We ran PBEsol on HSE06 geometries on a Mn substitutional on Zn in ZnO (charge +1, spin 2, about Cs symmetry, nucleus: Zn with 4 O at 1.96 to 2.02 Å, 3.27 Å from the atom with the most spin, mean of 2 alike) and found that its quadrupole coupling constant of ⁶⁷Zn is 7.97 MHz and its Voronoi spin population of the atom is 0.005 electrons.